{"formula": "free-standing fluorite (Fm-3m) CeO2(111) slab with 6 cation layers", "case": "bare 1×2 supercell of 102 Å² with 1 Hf substituting for Ce, dopants in the surface cation layer", "xc": "r²SCAN on r²SCAN+rVV10 geometries", "remark": "the same calculation in r2SCAN+rVV10 missed its lab check", "segregation energy from the film's middle (negative if favorable) [eV per Hf]": 0.149}